Simulation summary

1. Mn2La8Li3Sb3O24 (P-1): r2SCAN+U ρ 6.52 g/cc, energy relative to competing phases 4 meV atom⁻¹
2. SnCu3O5 (P1): r2SCAN+rVV10 ρ 6.73 g/cc, energy relative to competing phases 37 meV atom⁻¹, energy of cohesion 4.49 eV atom⁻¹
3. Co2Sb2O5 (Pbam): r2SCAN+U+rVV10 ρ 5.78 g/cc, energy relative to competing phases 76 meV atom⁻¹
4. MoFeMgO4 (Imma): r2SCAN+U ρ 5.09 g/cc, energy relative to competing phases -1 meV atom⁻¹
5. RhCo3Si2 (P21/m): r2SCAN ρ 8.27 g/cc, energy relative to competing phases 39 meV atom⁻¹, energy of cohesion 5.24 eV atom⁻¹, density of states at the Fermi level 0.56 per eV per atom
6. Be2BaN2 (I4/mcm): r2SCAN ρ 4.53 g/cc, energy relative to competing phases -109 meV atom⁻¹, energy of cohesion 4.99 eV atom⁻¹
7. In2Pt5Ba (C2/m): r2SCAN ρ 13.69 g/cc, energy relative to competing phases 54 meV atom⁻¹, energy of cohesion 5.04 eV atom⁻¹, density of states at the Fermi level 0.48 per eV per atom
8. Rh2GaFe3O9 (R-3c): r2SCAN+U ρ 6.07 g/cc, energy relative to competing phases 64 meV atom⁻¹